According to r²SCAN + spin-orbit coupling, CrNiIr (space group Imm2, #44) has a magnetic anisotropy constant of 5.00 MJ/m³ and a magnetic anisotropy energy of 1.2 meV per magnetic atom. At the hybrid DFT (HSE06) level, the (Y_Ge–Y_Ge) defect complex in alpha-quartz GeO2 (space group P3121, #152) (remark: Y_Ge–Y_Ge(-2) is lower with its parts further apart; Y_Ge–Y_Ge(-2) may not be converged; shallow levels aren't counted) shows a lowest stable charge of -2 e. According to r²SCAN + spin-orbit coupling, Mg4MnSe5 (space group C2/m) has a magnetic anisotropy constant of 0.0060 MJ/m³ and a magnetic anisotropy energy of 0.0076 meV per magnetic atom. According to DFT (r2SCAN), ScAu2Ga (space group P63/mmc, #194) has a field gradient Vzz (Au) of -5.49 ×10²¹ V/m² and a field gradient's asymmetry (Au) of 0.00. According to DFT (r2SCAN), TaPd8Au2 (space group C2/m, #12) has a field gradient's asymmetry (Ta) of 0.07, a field gradient Vzz (Au) of 1.70 ×10²¹ V/m² and a field gradient's asymmetry (Au) of 0.98. According to DFT (r2SCAN), La4IrSi3 (space group Pmm2, #25) has a field gradient Vzz (Ir) of 20.7 ×10²¹ V/m², a field gradient's asymmetry (Ir) of 0.04, a quadrupole coupling size (Ir) of 409 MHz and a highest NQR line (Ir) of 204 MHz. According to GW (G0W0@r²SCAN), half-Heusler NbCoSn has a calculated band gap of 1.14 eV. According to r²SCAN+U, GdFeO3-type BiMnO3 has a nearest neighbours (Mn–O) of 1.93 Å and a nearest neighbours (Bi–O) of 2.31 Å. According to r²SCAN with HSE06 band edges, Ga vacancy in SrGa2O4 (space group P21/c) (site 4e at 0.35 0.14 0.57, in the growth that favours it most) (remark: further charges may be stable) has a formation energy with Fermi level in mid gap of 4.20 eV. At the r²SCAN + spin-orbit coupling level, MnIrPtGa (space group I-4m2, #119) shows an orbital moments (spins along a, Mn) of 0.045 μB. According to HSE06 with a spin-orbit shift, 1L-Mo0.5W0.5Se2/1L-BiITe has a calculated lower sheet's gap of 0.974 eV and a calculated upper sheet's gap of 1.759 eV. At the DFT (r2SCAN) level, LiAg3Ir2O6 (space group C2/m) shows a spin wave stiffness of 516 meV Å² and an exchange stiffness of 2.7 pJ/m. At the DFT (r2SCAN) level, a dilute Si impurity in WC-type NbN (space group P-6m2, #187) (remark: it replaces Nb) shows a change of volume of -1.3 Å³ per solute atom. According to r²SCAN+rVV10 shifted to the HSE06 gap, Cs3Sr2NpSe6 (space group C2/m, #12) has a calculated onset above band gap of 0.31 eV, an onset of direct absorption at 10 per μm of 2.09 eV, a direct absorption at 589 nm of 11 per μm and an efficiency of an ideal solar cell 0.5 μm thick by direct absorption of 23.7 %. According to r²SCAN+rVV10 with HSE06 band edges, MoTe2 (001) [P21/m]/CuRhO2 (10-14) [R-3m] (remark: this method failed a lab check: a barrier's change between two metals on one substrate) has an electron barrier of 1.16 eV and a hole barrier of 1.11 eV. At the r²SCAN with HSE06 band edges level, Nb_Po in PoO2 (space group Fm-3m, #225) (in the growth that favours it most) shows a formation energy with Fermi level in mid gap of -0.61 eV. According to DFT (r2SCAN), LaPdAuSi2 (space group I-4m2, #119) has a quadrupole coupling size (Pd) of 7.61 MHz, a highest NQR line (Pd) of 2.28 MHz, a field gradient Vzz (Au) of -4.07 ×10²¹ V/m², a field gradient's asymmetry (Au) of 0.00, a quadrupole coupling size (Au) of 53.8 MHz and a highest NQR line (Au) of 26.9 MHz. According to DFT (r2SCAN), Sc4PtGa3 (space group Pmm2, #25) has a field gradient Vzz (Pt) of 22.7 ×10²¹ V/m² and a field gradient's asymmetry (Pt) of 0.16. At the r²SCAN + spin-orbit coupling level, CoIr6Zn (space group C2/m, #12) shows an orbital moments (spins along b, Co) of 0.051 μB and an orbital moments (spins along [1 0 0.52], Co) of 0.048 μB. According to DFT (r2SCAN), the 193Ir Mössbauer spectrum of Y3IrAu2In3 (space group P-62m) has a quadrupole splitting (Ir) of 2.51 mm/s, a field gradient Vzz (Ir) of 16.3 ×10²¹ V/m² and a field gradient's asymmetry (Ir) of 0.00. According to DFT (r2SCAN), CaCu2Ga2 (space group P4/nmm, #129) has a bulk over shear modulus of 3.35. According to r²SCAN + spin-orbit coupling, LiMnTiO4 (space group C2/c, #15) has an orbital moments (spins along [0.49 0 1], Mn) of -0.019 μB and an orbital moments (spins along b, Mn) of -0.004 μB. At the r²SCAN+rVV10 level, RbTlOsCl6 (space group C2, #5) shows a mean electron mass of 10.00 electron masses. At the DFT (r2SCAN) level, SrPt2Zn (space group R-3m) shows a field gradient Vzz (Pt) of -28.6 ×10²¹ V/m² and a field gradient's asymmetry (Pt) of 0.22. According to r²SCAN + spin-orbit coupling, holes in GaAlO3 (space group Pna21, #33) (remark: The holes are so heavy that they may hop rather than move in bands, which the calculation assumes) has a highest power factor over relaxation time (600 K) of 11 ×10¹⁰ W/(m K² s) and a highest power factor over relaxation time (900 K) of 11 ×10¹⁰ W/(m K² s). According to HSE06 + spin-orbit coupling, holes in Rb2PbCl6 (space group Fm-3m, #225) has a highest power factor over relaxation time (300 K) of 23 ×10¹⁰ W/(m K² s), a highest power factor over relaxation time (600 K) of 37 ×10¹⁰ W/(m K² s) and a highest power factor over relaxation time (900 K) of 44 ×10¹⁰ W/(m K² s). According to DFT (r2SCAN), iridium-193 Mössbauer spectra of IrZn2 (space group P4/mmm, #123) has a quadrupole splitting (Ir) of -5.02 mm/s, a field gradient Vzz (Ir) of -32.5 ×10²¹ V/m² and a field gradient's asymmetry (Ir) of 0.00. According to DFT (r2SCAN), LiBi2IrO6 (space group P21/c, #14) has a calculated band gap with spin-orbit coupling of 0.41 eV. At the DFT (r2SCAN) level, iridium-193 Mössbauer spectra of CaIrF6 (space group R-3, #148) shows an isomer shift against Ir metal (Ir) of -1.76 mm/s, a quadrupole splitting (Ir) of 7.09 mm/s, a field gradient Vzz (Ir) of 46.0 ×10²¹ V/m² and a field gradient's asymmetry (Ir) of 0.00. At the hybrid DFT (HSE06) level, Ag on Si's site in amorphous SiO2 (remark: this method missed its lab check; a learned potential made the glass; HSE06 spreads holes too much in silica) shows a standard deviation over sites of the vertical level above valence band (charge 0 to -1) of 0.56 eV. According to DFT (r2SCAN), antimony-121 Mössbauer spectra of Ba12Pd6Sb (space group Im-3, #204) has an isomer shift against InSb (Sb) of 0.61 mm/s, a quadrupole coupling (Sb) of -0.21 mm/s, a field gradient Vzz (Sb) of 0.48 ×10²¹ V/m² and a field gradient's asymmetry (Sb) of 0.00. According to DFT (r2SCAN), HfCo2/ZnO (10-10) has an interface energy of -1.04 J/m².